DFT results

At the DFT (r2SCAN) level, Y$_2$In$_3$ (space group No. 64) shows a volume-normalized absorption cross section of a small nanosphere in water (400–700 nm) of 15 μm²/μm³ and a volume-normalized absorption cross section of a small nanosphere in water (700–1350 nm) of 5.8 μm²/μm³.

At the DFT (r2SCAN) level, Co2PdPt (space group Cmmm) shows a volume-normalized absorption cross section of a small nanosphere in water (400–700 nm) of 14 μm²/μm³ and a volume-normalized absorption cross section of a small nanosphere in water (700–1350 nm) of 3.8 μm²/μm³.

According to DFT (r2SCAN), Fe$_2$NbGe (space group No. 225) has a volume-normalized absorption cross section of a small nanosphere in water (400–700 nm) of 8.2 μm²/μm³ and a volume-normalized absorption cross section of a small nanosphere in water (700–1350 nm) of 3.8 μm²/μm³.

According to DFT (r2SCAN), Pd$_3$PtB$_2$ (space group No. 6) has a volume-normalized absorption cross section of a small nanosphere in water (400–700 nm) of 16 μm²/μm³ and a volume-normalized absorption cross section of a small nanosphere in water (700–1350 nm) of 7.8 μm²/μm³.

According to DFT (r2SCAN), La2NiAu3Ga4 (space group P-4m2) has a volume-normalized absorption cross section of a small nanosphere in water (400–700 nm) of 22 μm²/μm³ and a volume-normalized absorption cross section of a small nanosphere in water (700–1350 nm) of 6.2 μm²/μm³.

According to DFT (r2SCAN), Ta$_2$PtAl (space group No. 99) has a volume-normalized absorption cross section of a small nanosphere in water (400–700 nm) of 13 μm²/μm³ and a volume-normalized absorption cross section of a small nanosphere in water (700–1350 nm) of 4.2 μm²/μm³.

According to DFT (r2SCAN), La5MgAl3 (space group P63/mcm) has a volume-normalized absorption cross section of a small nanosphere in water (400–700 nm) of 19 μm²/μm³ and a volume-normalized absorption cross section of a small nanosphere in water (700–1350 nm) of 4.5 μm²/μm³.

At the r2SCAN+rVV10 level, La$_4$FeBi$_2$ (space group No. 139) shows a volume-normalized absorption cross section of a small nanosphere in water (400–700 nm) of 13 μm²/μm³ and a volume-normalized absorption cross section of a small nanosphere in water (700–1350 nm) of 7.1 μm²/μm³.